Computed values

[DFT-PBE] In₃Ga₂AlN₆ (space group Cm, No. 8), neutral vacant Ga site (site 1 of 2), supercell of 36 atoms: total spin magnetic moment of the cell = 2.965 μ_B, largest atomic spin magnetic moment = 0.450 μ_B
[PBE+D3(BJ)] HfZr₂S₅Se (space group P3m1, No. 156), Br-for-Se substitution, substitution level 1/4 (remark: doubtful): total spin magnetic moment of the cell = 0.293 μ_B, largest atomic spin magnetic moment = 0.037 μ_B